DFT results

Crystal & Symmetry & Case & Method & Remark & Result \\
\hline
monoclinic HfO2 & P21/c & Ta on Hf's site next to interstitial N, charge -3, spin 1/2, about C1 symmetry, nucleus: Hf with 7 O at 2.03 to 2.60 Å and 1 N at 2.23 Å, 3.42 Å from the atom with the most spin & DD-PBE0 on HSE06 geometries & hardly checked against measurements for such a metal; the isotropic part lacks core polarization & isotropic ¹⁷⁷Hf hyperfine coupling a 95.2 MHz; axial ¹⁷⁷Hf hyperfine coupling b (A∥ = a + 2b) -0.92 MHz \\
α-Al$_2$O$_3$ & No. 167 & vacancy on the oxygen sublattice complexed with yttrium on the aluminum site, charge -1, spin 1/2, about C1 symmetry, nucleus: Al with 5 O at 1.87 to 2.05 Å, 3.03 Å from the atom with the most spin & HSE & the isotropic part lacks core polarization & isotropic ²⁷Al hyperfine coupling a -88.1 MHz; axial ²⁷Al hyperfine coupling b (A∥ = a + 2b) -3.40 MHz \\
amorphous-phase In$_2$O$_3$ & - & O atom (bonded to 3 In; 3.08 Å from the defect) at an O vacancy holding one H (charge +1; as H on metal; the missing O was bonded to 4 In; nearest metals In at 2.3 Å, In at 2.4 Å, In at 2.5 Å, In at 2.6 Å and In at 3.5 Å) & LAK on r2SCAN geometries & such values missed their lab check; a learned potential made the glass & quadrupole coupling C_Q of ¹⁷O 5.31 MHz \\
Ge & No. 227 & Ni_Ge at a Lomer edge dislocation, Burgers vector 1/2⟨110⟩, line along ⟨110⟩, glide plane (001), core structure: 5/7 ring, one defect per 16.1 Å of line & r²SCAN & the crystal between the cell's cores is strongly sheared & distance from Ni to its nearest atom (at the core, charge -1) 2.25 Å; Löwdin charge of Ni (at the core, charge -1) 0.59 e; Hirshfeld moment of Ni (at the core, charge -1) 0.42 μB; distance of its best site from the core's centre (charge -1) 9.0 Å; excess Voronoi volume of its best site in the clean core (charge -1) 2.0 % \\